[DFT-PBEsol] HfInPd (Cmcm): bulk modulus K = 133 GPa
[DFT-PBEsol] BiI6Na2Tl (R3): bulk modulus K = 14 GPa
[PET-OMAD-S (machine-learned potential)] MgS2TeZn2 (Imm2): bulk modulus K = 58 GPa
[SevenNet-l3i5 (machine-learned potential)] Ga2TaNbO8 (Cmmm): bulk modulus K = 180 GPa